First-principles data

SrCd₂Sb₂ (strontium cadmium antimonide) (space group No. 164), keeping the SrCd₂As₂ lattice
functional: MACE-MPA-0 (machine-learned potential)
C44: 15.03 GPa
Poisson's ratio (Voigt–Reuss–Hill average): 0.391
polycrystalline longitudinal elastic wave velocity vl: 3.826 km/s
speed of sound (shear waves, polycrystal): 1.621 km/s
θD^el: 183.1 K

Ti3Ru2Pt (space group P4/mmm)
functional: MACE-MPA-0 (machine-learned potential)
C44: 62.85 GPa
Poisson's ratio (Voigt–Reuss–Hill average): 0.393
polycrystalline longitudinal elastic wave velocity vl: 4.991 km/s
speed of sound (shear waves, polycrystal): 2.098 km/s
θD^el: 286.3 K

AgHg2AlSe4 (space group I-42m)
functional: PET-OMat-S (machine-learned potential)
C44: 22.44 GPa
Poisson's ratio (Voigt–Reuss–Hill average): 0.344
polycrystalline longitudinal elastic wave velocity vl: 3.251 km/s
speed of sound (shear waves, polycrystal): 1.583 km/s
θD^el: 174.5 K

KBiRu₂O₆ (potassium bismuth ruthenium oxide) (space group No. 123)
functional: SevenNet-l3i5 (machine-learned potential)
C44: 44.56 GPa
Poisson's ratio (Voigt–Reuss–Hill average): 0.381
polycrystalline longitudinal elastic wave velocity vl: 5.785 km/s
speed of sound (shear waves, polycrystal): 2.541 km/s
θD^el: 368.0 K

La₂NiAl₄Si₂ (lanthanum nickel aluminum silicide) (space group No. 139)
functional: MACE-MPA-0 (machine-learned potential)
C44: 37.02 GPa
Poisson's ratio (Voigt–Reuss–Hill average): 0.250
polycrystalline longitudinal elastic wave velocity vl: 5.445 km/s
speed of sound (shear waves, polycrystal): 3.145 km/s
θD^el: 383.6 K

LaFe4Al8 (space group I4/mmm), at 5 GPa
functional: MACE-MPA-0 (machine-learned potential)
C44: 60.63 GPa
Poisson's ratio (Voigt–Reuss–Hill average): 0.246
polycrystalline longitudinal elastic wave velocity vl: 6.804 km/s
speed of sound (shear waves, polycrystal): 3.948 km/s
θD^el: 535.5 K

TiRhCoSn intermetallic (space group No. 160)
functional: PET-OMat-S (machine-learned potential)
C44: 59.93 GPa
Poisson's ratio (Voigt–Reuss–Hill average): 0.325
polycrystalline longitudinal elastic wave velocity vl: 5.368 km/s
speed of sound (shear waves, polycrystal): 2.735 km/s
θD^el: 368.0 K

Nb₈Mn intermetallic (space group No. 139)
functional: MACE-MPA-0 (machine-learned potential)
C44: 20.03 GPa
Poisson's ratio (Voigt–Reuss–Hill average): 0.403
polycrystalline longitudinal elastic wave velocity vl: 5.200 km/s
speed of sound (shear waves, polycrystal): 2.096 km/s
θD^el: 272.7 K

TaZn₃ intermetallic (space group No. 187)
functional: PET-OMat-S (machine-learned potential)
C44: 52.04 GPa
Poisson's ratio (Voigt–Reuss–Hill average): 0.421
polycrystalline longitudinal elastic wave velocity vl: 3.517 km/s
speed of sound (shear waves, polycrystal): 1.300 km/s
θD^el: 174.5 K

Cr₄IrRhSi₂ (chromium iridium rhodium silicide) (space group No. 115)
functional: PET-OMat-S (machine-learned potential)
C44: 88.47 GPa
Poisson's ratio (Voigt–Reuss–Hill average): 0.312
polycrystalline longitudinal elastic wave velocity vl: 6.005 km/s
speed of sound (shear waves, polycrystal): 3.139 km/s
θD^el: 448.6 K

Mn₄N₃ (manganese nitride) (space group No. 139)
functional: SevenNet-l3i5 (machine-learned potential)
C44: 41.78 GPa
Poisson's ratio (Voigt–Reuss–Hill average): 0.336
polycrystalline longitudinal elastic wave velocity vl: 5.761 km/s
speed of sound (shear waves, polycrystal): 2.861 km/s
θD^el: 450.5 K

MgCuO₂ (magnesium copper oxide) (space group No. 107), keeping the MgSnO₂ lattice
functional: rev-vdW-DF2
C44: -3.68 GPa

Li3Tl (space group Fm-3m)
functional: GGA-PBEsol
C44: 27.96 GPa
Poisson's ratio (Voigt–Reuss–Hill average): 0.257

In₂Ga₂AsSb₃ (space group No. 156)
functional: r²SCAN
C44: 21.89 GPa
Poisson's ratio (Voigt–Reuss–Hill average): 0.275
hardness (Vickers, empirical estimate): 3.893 GPa
polycrystalline longitudinal elastic wave velocity vl: 3.887 km/s
speed of sound (shear waves, polycrystal): 2.164 km/s
θD^el: 229.6 K

Na₂Li₂SeTe (space group No. 99)
functional: SevenNet-0 (machine-learned potential)
C44: 12.68 GPa
Poisson's ratio (Voigt–Reuss–Hill average): 0.264
polycrystalline longitudinal elastic wave velocity vl: 3.569 km/s
speed of sound (shear waves, polycrystal): 2.022 km/s
θD^el: 236.2 K

HgAsSb (space group No. 156)
functional: vdW-DF3-opt1
C44: 16.06 GPa
Poisson's ratio (Voigt–Reuss–Hill average): 0.287
polycrystalline longitudinal elastic wave velocity vl: 2.474 km/s
speed of sound (shear waves, polycrystal): 1.353 km/s
θD^el: 151.8 K

Sc₂FeSn₄Ge₂ (scandium iron tin germanide) (space group No. 139)
functional: GGA-PBEsol
C44: 23.68 GPa
Poisson's ratio (Voigt–Reuss–Hill average): 0.333
polycrystalline longitudinal elastic wave velocity vl: 4.260 km/s
speed of sound (shear waves, polycrystal): 2.131 km/s
θD^el: 258.8 K

Ga5Al3Se5S3 (space group P3m1)
functional: SevenNet-l3i5+D3(BJ) (machine-learned potential)
C44: 4.81 GPa
Poisson's ratio (Voigt–Reuss–Hill average): 0.309

zinc hexafluorozirconate (space group No. 163)
functional: SevenNet-0 (machine-learned potential)
C44: 33.30 GPa
Poisson's ratio (Voigt–Reuss–Hill average): 0.139
polycrystalline longitudinal elastic wave velocity vl: 4.016 km/s
speed of sound (shear waves, polycrystal): 2.600 km/s
θD^el: 343.7 K

K₂TeCl₄I₂ (space group No. 87)
functional: PET-OMat-S (machine-learned potential)
C44: 3.97 GPa
Poisson's ratio (Voigt–Reuss–Hill average): 0.282
polycrystalline longitudinal elastic wave velocity vl: 1.837 km/s
speed of sound (shear waves, polycrystal): 1.013 km/s
θD^el: 100.1 K

SrNiPb₃ intermetallic (space group No. 107)
functional: PET-OMat-S (machine-learned potential)
C44: 5.96 GPa
Poisson's ratio (Voigt–Reuss–Hill average): 0.383
polycrystalline longitudinal elastic wave velocity vl: 2.582 km/s
speed of sound (shear waves, polycrystal): 1.123 km/s
θD^el: 124.2 K

Mg7S5SeTe (space group R3m)
functional: MACE-MPA-0 (machine-learned potential)
C44: 41.36 GPa
Poisson's ratio (Voigt–Reuss–Hill average): 0.246
polycrystalline longitudinal elastic wave velocity vl: 6.034 km/s
speed of sound (shear waves, polycrystal): 3.503 km/s
θD^el: 431.5 K

Rb2Cd2AsBi (space group P4mm)
functional: r²SCAN
C44: 8.58 GPa
Poisson's ratio (Voigt–Reuss–Hill average): 0.269
polycrystalline longitudinal elastic wave velocity vl: 2.618 km/s
speed of sound (shear waves, polycrystal): 1.472 km/s
θD^el: 152.2 K

Ba₂CoNaN (barium cobalt sodium nitride) (space group No. 123)
functional: PET-OMat-S (machine-learned potential)
C44: 17.38 GPa
Poisson's ratio (Voigt–Reuss–Hill average): 0.336
polycrystalline longitudinal elastic wave velocity vl: 3.680 km/s
speed of sound (shear waves, polycrystal): 1.828 km/s
θD^el: 206.5 K